compound & system & functional & remark & result \\
\hline
bare wurtzite ZnO(10-10) & ordered monolayer of the sulfonic acid C10H5F17O3S (R-SO3H → RSO3* + H*, R = 1H,1H,2H,2H-perfluorodecyl, H* on a surface anion), 2.39 molecules per nm², 2 per cell & optB88-vdW on rev-vdW-DF2 geometries & not checked against measurements & monolayer formation energy per molecule from the uncoated substrate and the vapor (negative values favorable) -3.88 eV \\
bare Cu(111) surface & ordered monolayer of the carboxylic acid C8H8O2 (R-COOH → RCOO* + ½ H2, R = benzyl), 5.21 molecules per nm², 2 per cell & rev-vdW-DF2 & not checked against measurements & monolayer formation energy per molecule from the uncoated substrate and the vapor (negative values favorable) -0.66 eV; SAM formation energy per area vs the unfunctionalized surface and gas-phase precursor (favorable when negative) -3.4 eV/nm²; work function of the bare surface 5.08 eV \\